According to PW91, TaInS2 (space group P-6m2, No. 187) has a mean density of states in a window of roughly ±0.2 eV centred on E_F of 0.383 states/eV per atom and a Fermi velocity averaged over the Fermi surface of 4.826 10⁵ m/s.

According to PBE, TiTa2NbC4 (space group Cmmm, No. 65) ((001) biaxial strain, ε = -0.8%) has a mean density of states in a window of roughly ±0.2 eV centred on E_F of 0.322 states/eV per atom, an elastic strain energy of 2.879 meV per atom and a half-trace of the in-plane stress tensor (compression negative) of -5.317 GPa.

At the RPBE level, PtNi3Ge4 (space group P4/mmm, No. 123) (at 10 GPa) shows a mean density of states in a window of roughly ±0.2 eV centred on E_F of 0.536 states/eV per atom.

According to r2SCAN, WCo3PtNi3 (space group P-4m2, No. 115) (under uniaxial strain of -2% in the [110] direction) has a mean density of states in a window of roughly ±0.2 eV centred on E_F of 0.820 states/eV per atom, a DOS spin polarization near E_F of -34.49 %, a maximum local spin moment of 1.620 Bohr magnetons, an elastic strain energy of 4.205 meV per atom and a uniaxial tensile stress (negative in compression) of -5.296 GPa.